First-principles data

low-density a-InGaZnO4 (ρ = 4.75 g/cm³), In atom (neighbours O at 2.04, 2.06, 2.20 and 2.25 Å; nearest metal In at 3.26 Å; 2.31 Å from the defect) with the most spin in its sphere at an O vacancy (charge +1; the missing O was bonded to 3 In; nearest metals In at 2.1 Å, In at 2.3 Å, In at 2.5 Å, Ga at 3.2 Å and Zn at 3.6 Å) by LAK on r²SCAN geometries (remark: a learned potential made the glass; it may ionize in a larger cell; this form is never the stable one in HSE06) => l = 0 component of the spin population in the atom's PAW augmentation sphere 0.047 electrons, atomic p spin population (PAW sphere) 0.005 electrons, net spin of d character in the atom's projector augmented-wave sphere 0.006 electrons
amorphous In-Ga-Zn oxide (In:Ga:Zn = 1:2:1), Ga atom (neighbours O at 1.81, 1.84, 1.85 and 1.87 Å; nearest metal Zn at 3.07 Å; 2.66 Å from the defect) at interstitial H (charge 0; as H on metal; nearest metals Ga at 1.7 Å, Ga at 2.7 Å, In at 2.9 Å, Ga at 3.0 Å and Ga at 3.1 Å) by r2SCAN (remark: a learned potential made the glass; this form is never the stable one in HSE06) => l = 0 component of the spin population in the atom's PAW augmentation sphere -0.002 electrons, atomic p spin population (PAW sphere) -0.003 electrons, net spin of d character in the atom's projector augmented-wave sphere 0.001 electrons
amorphous Ga-Zn oxide (Ga:Zn = 5:1), Ga atom (neighbours O at 1.88, 1.88, 1.92, 1.93 and 2.14 Å; nearest metal Ga at 2.85 Å; 4.86 Å from the defect) at an O vacancy (charge +1; the missing O was bonded to 3 Ga; nearest metals Ga at 1.6 Å, Ga at 2.3 Å, Ga at 2.5 Å, Ga at 2.9 Å and Ga at 3.3 Å) by r2SCAN (remark: a learned potential made the glass; it may ionize in a larger cell; this form is never the stable one in HSE06) => l = 0 component of the spin population in the atom's PAW augmentation sphere 0.004 electrons, atomic p spin population (PAW sphere) 0.001 electrons, net spin of d character in the atom's projector augmented-wave sphere 0.001 electrons
a-In-Zn-O (cation ratio In:Zn = 1:2), O atom (neighbours Zn at 2.05 Å (which has 4 O), In at 2.12 Å (5 O), In at 2.12 Å (6 O), Zn at 2.16 Å (5 O); 2.39 Å from the defect) at an O vacancy holding two H (charge +1; as two H on metals; the missing O was bonded to 2 In and 2 Zn; nearest metals Zn at 1.9 Å, In at 2.1 Å, In at 2.3 Å, Zn at 3.0 Å and Zn at 3.4 Å) by HSE06 on r²SCAN geometries (remark: a learned potential made the glass; this form is never the stable one in HSE06) => l = 0 component of the spin population in the atom's PAW augmentation sphere 0.004 electrons, atomic p spin population (PAW sphere) 0.091 electrons
amorphous Ga2O3, Ga atom (neighbours O at 1.78, 1.89 and 1.92 Å; nearest metal Ga at 2.97 Å; 1.65 Å from the defect) with the most spin in its sphere at an O vacancy (charge +1; the missing O was bonded to 4 Ga; nearest metals Ga at 1.7 Å, Ga at 2.1 Å, Ga at 2.2 Å, Ga at 2.3 Å and Ga at 3.3 Å) by LAK on r²SCAN geometries (remark: a learned potential made the glass; this form is never the stable one in HSE06) => l = 0 component of the spin population in the atom's PAW augmentation sphere 0.145 electrons, atomic p spin population (PAW sphere) 0.123 electrons, net spin of d character in the atom's projector augmented-wave sphere 0.000 electrons
amorphous In-Zn oxide (In:Zn = 5:1), Zn atom (neighbours O at 1.92, 1.93 and 1.95 Å; nearest metal In at 2.92 Å; 2.06 Å from the defect) at an O vacancy (charge +1; the missing O was bonded to 1 In and 2 Zn; nearest metals In at 1.7 Å, Zn at 2.1 Å, Zn at 2.7 Å, In at 3.6 Å and In at 3.6 Å) by HSE06 on r²SCAN geometries (remark: a learned potential made the glass; this form is never the stable one in HSE06) => l = 0 component of the spin population in the atom's PAW augmentation sphere 0.010 electrons, atomic p spin population (PAW sphere) 0.028 electrons, net spin of d character in the atom's projector augmented-wave sphere 0.014 electrons
In-Ga-Zn oxide (amorphous, 1:3:2 metal atomic ratio), In atom (neighbours O at 2.07, 2.07, 2.12, 2.18 and 2.21 Å; nearest metal Zn at 3.03 Å; 4.06 Å from the defect) at an O vacancy (charge +1; the missing O was bonded to 2 In, 1 Ga and 1 Zn; nearest metals In at 1.7 Å, Ga at 1.8 Å, Zn at 2.6 Å, In at 2.6 Å and Ga at 3.7 Å) by LAK on r²SCAN geometries (remark: a learned potential made the glass; this form is never the stable one in HSE06) => l = 0 component of the spin population in the atom's PAW augmentation sphere -0.001 electrons, atomic p spin population (PAW sphere) -0.002 electrons, net spin of d character in the atom's projector augmented-wave sphere 0.001 electrons
In-Ga-Zn oxide (amorphous, 1:3:6 metal atomic ratio), O atom (neighbours Zn at 1.91 Å (which has 3 O), Zn at 1.95 Å (4 O), Zn at 1.98 Å (4 O), Zn at 2.02 Å (4 O); H at 2.30 Å; 2.3 Å from the defect) at interstitial H (charge 0; as H on metal; nearest metals Zn at 1.8 Å, Zn at 1.8 Å, Ga at 2.4 Å, Ga at 2.7 Å and Zn at 3.0 Å) by r2SCAN (remark: a learned potential made the glass; the structure isn't a minimum in HSE06; this form is never the stable one in HSE06) => l = 0 component of the spin population in the atom's PAW augmentation sphere 0.005 electrons, atomic p spin population (PAW sphere) 0.145 electrons